- TiSnS$_{2}$Se$_{2}$ (P3m1, #156), P$_{Se}$ (site 3 of 4), 1 in every 16 substituted: HSE06+D3(BJ) calculated widest gap near the Fermi level 0.294 eV, calculated gap between filled and empty levels 0.000 eV
- Sc$_{3}$NO$_{3}$ (P2$_{1}$/m, #11), Cl$_{O}$ (site 3 of 3), 1 in every 12 substituted: r²SCAN calculated widest gap near the Fermi level 1.577 eV, calculated gap between filled and empty levels 0.000 eV
- Ga8PAs7 (Fmm2), Ge substituting for As (site 1 of 3), 1 in 21: HSE06 calculated widest gap near the Fermi level 1.376 eV, calculated gap between filled and empty levels 0.000 eV
- InGaAl4P6 (P3m1, trigonal): B3PW91 calculated widest gap near the Fermi level 2.288 eV, calculated gap between filled and empty levels 2.288 eV